Computed values

r²SCAN+rVV10 predicts that a C atom (bonded to 2 F and 2 C; one of 4 alike) of intact adsorbed octafluorocyclobutane on bare (101) surface of anatase TiO2 (at a coverage of 0.86/nm²) has a shortest bond length C-F of 1.33 Å, a longest bond length C-F of 1.34 Å, a bond length C-C of 1.57 Å and a height above the adsorbate-free surface's top heavy atom of 2.9 Å.

B3LYP-D4/C-PCM predicts that the fourth transition state in the aqueous cleavage of the Si-O bond of Si(OH)F2-OSiH3 (a cluster model of SiO2) by acid hydrolysis with H3O⁺ (6 further explicit waters, etchant at 1 mol/L, associative path; at this point: Si-O breaks) has a Si-O distance (bond to the leaving group) of 2.201 Å and a magnitude of the imaginary frequency of 137 cm-1.

G0W0@ωB97X-D3(BJ)//ωB97X-D3(BJ) predicts that gaseous VCpF (name: (cyclopentadienyl)fluorovanadium) (remark: not checked against measurements) has a binding energy of occupied level 13 (counted from the highest, with levels of like energy grouped) of 23.1 eV, a binding energy of occupied level 14 (counted from the highest, with levels of like energy grouped) of 27.5 eV and a binding energy of occupied level 15 (counted from the highest, with levels of like energy grouped) of 34.1 eV.

r²SCAN predicts that Se replacing As in AlAs (q = +1) (remark: such values missed their lab check; one k-point can split like atoms by about 0.3 eV) has an initial-state As 3d binding-energy shift from the perfect crystal (mean over 12 atoms 4.0 Å from the defect's centre) of 0.36 eV.

HISS predicts that oxygen vacancy near the SiO2/Ge(001) interface (1.7 Å into the amorphous SiO2 from interface 2, at a site bonded to 2 Si, Fermi level at the VBM of Ge, against O2 molecules) (remark: one site in one model; not checked against measurements) has a formation energy (charge 0) of 5.95 eV.

optB86b-vdW on r²SCAN geometries predicts that a Sn interstitial defect in Ti2AlN (P63/mmc) (remark: not checked against measurements; it pushes an atom of Al off its site) has a solution energy (against bulk Sn) of 2.17 eV.

PBEsol ΔSCF on r²SCAN geometries gives a Ta atom (bonded to 1 O at 2.02 Å and 5 N at 2.06 to 2.22 Å; bonded to the added O; 2.3 Å into the electrode from the electrode's outer plane) at interstitial O (3.4 Å into the electrode from the electrode's outer plane) in a stack of monoclinic HfO2(001) between TaN(001) electrodes (remark: atoms' shifts narrowly missed their lab check; one small model of the interface; the stack has a lower, rebuilt form; includes a wider rearrangement of the stack) a difference of the Ta 4f binding energy from that of gaseous TaF5 (the solid's counted from the Fermi level, and the gas's from the vacuum level) of -11.10 eV, a core-level Ta 4f binding-energy shift (relative to the mean line inside the electrode without the defect) of 0.40 eV, an initial-state part of the Ta 4f shift (relative to the mean line inside the electrode without the defect) of 0.36 eV and a final-state (screening) part of the Ta 4f shift (relative to the mean line inside the electrode without the defect) of 0.04 eV.

r²SCAN gives interfacial Ru in the Ir(111)/Ta-TaN(0001) coincidence interface (Ta-terminated TaN, WC structure type) (Γ = 1/1.02 atoms/nm², 16:13 interface supercell, twisted by 13.9°, TaN lattice strained 2.7% and 2.7%) (remark: not checked against measurements; an idealized interface, with no sites tried inside the TaN; the host has moments that may be an artifact; the conductor would break within itself first) a free-surface segregation energy from a substitutional site in bulk Ir (negative if bound) (solute on the TaN fracture surface) of -0.31 eV.